formula, symmetry, case, method, remark, result, experimental value
Sc3SnO, C2/m, "titanium replacing tin (TiSn), 1 in 6", WC, -, D(E) averaged from about 0.4 eV below to about 0.4 eV above EF 0.779 states/eV per atom, -
Ga2Al, P4/mmm, "neutral aluminum self-interstitial (Al_{i}), 54-atom cell", PBEsol+D3(BJ), -, D(E) averaged from about 0.4 eV below to about 0.4 eV above EF 0.383 states/eV per atom, -
TiP2O6F2, P-3, -, LDA+U, -, theoretical bandgap energy 3.22 eV, -
Ca4MgAu, F-43m, "In substituting for Mg, 1 in 4", DFT-r2SCAN, -, substitution energy E_sub -1.06 eV, -
BaCa3Mg4P4H4, I4mm, -, DFT-PBEsol, -, ΔE_mix vs. P4/nmm BaMgPH and P4/nmm CaMgPH 11.16 meV/atom, -
ordered Hf0.5Zr0.5Au, P4mm, "neutral hafnium vacancy (VHf), 32-atom cell, from the pure elements", vdW-DF3-opt2, doubtful: it includes the strain energy of another functional's geometry, defect formation enthalpy ΔHf 3.21 eV, -
Fe2PtNi4, Cm, "(010)-oriented surface, 5.1 Å film", DFT-PBEsol, -, D(E) averaged from about 0.2 eV below to about 0.2 eV above EF 1.235 states/eV per atom; spin polarisation near the Fermi level -69.31 %; maximum local spin moment 3.081 μB, -
Ru2Al3, I4/mmm, "(101) surface, 12.0 Å film", DFT-PBEsol, -, surface energy 2.75 J/m², -
CaPtSn, P-62m, "(10-10) surface, 6.4 Å film", HSE12s, -, electron work function 2.67 eV, -
HfTiBi, Pnma, "neutral Bi vacancy, 24-atom cell", DFT-r2SCAN, -, average displacement of first-nearest-neighbor atoms away from the defect site -0.414 Å; largest atomic shift in the host crystal 2.194 Å, -
CuBi3O6, P2/m, -, r²SCAN+D4, doubtful, orientationally averaged effective hole mass (harmonic average) 2.248 mₑ, -
Ta2Nb4CN5, Pmm2, "tungsten replacing tantalum (WTa) (next to 6 N), 1 in 8", r²SCAN+SOC, doubtful: it includes the strain energy of another functional's geometry, substitution energy E_sub 1.45 eV, -
TiNi4Al5, P4/mmm, "(110)-oriented surface, 8.0 Å film", MEAM (force field), -, surface energy 1.58 J/m², -
Ti5WRu6, Immm, "(001)-oriented surface, 12.9 Å film", DFT-PBEsol, -, D(E) averaged from about 0.2 eV below to about 0.2 eV above EF 0.632 states/eV per atom, -
PtNiRu2, P4mm, -, DFT-PBEsol, -, Hill shear modulus 156.4 GPa; Young's modulus E in the Hill approximation 398.3 GPa; elastic stiffness coefficient c11 565.6 GPa; elastic stiffness coefficient c12 122.7 GPa; elastic stiffness coefficient c13 214.0 GPa; elastic stiffness coefficient c33 412.4 GPa, -
FeAlO4, I41md, -, DFT-PBEsol, not the ground state; without LO-TO splitting, maximum zone-center phonon frequency (no LO-TO splitting) 774 cm^-1, -
CdS, R3m, "(11-20)-oriented surface, 6.2 Å film", DFT-HSE06, -, ionisation energy 6.58 eV, CdS (P63mc): ionisation energy 7.21 eV
Mg3V2O8, Cmce, "bismuth replacing magnesium (Bi_{Mg}) (site 2 of 2), 1 in 6", EV93, -, total spin moment per cell 0.994 μB; maximum local spin moment 0.480 μB, -
KIn2F7, Cmmm, -, PET-MAD-S 1.6 (machine-learned potential), -, formation energy -2.92 eV/atom, -
Cs2K2OsO4, C2/m, "(010)-oriented surface, 12.8 Å film", HISS, -, maximum local spin moment 1.028 μB, -
LaRhAgGa2, Cmme, "gold replacing silver (AuAg), 1 in 6", r²SCAN+SOC, doubtful: it includes the strain energy of another functional's geometry, substitution energy E_sub -1.06 eV, -
BeCd4Te5, I-4, "thallium replacing cadmium (TlCd), 1 in 12", DFT-r2SCAN, -, substitution energy E_sub 1.28 eV, -
FeF3, I4_1/amd, "lead replacing iron (PbFe), 1 in 8", DFT-PBEsol, doubtful: two programs disagree under PBEsol, substitution energy E_sub 0.89 eV, -
Ta3V2N5, P-6m2, "neutral nitrogen vacancy (Vac_{N}) (site 3 of 3), 40-atom cell", TASK, -, D(E) averaged from about 0.4 eV below to about 0.4 eV above EF 0.158 states/eV per atom, -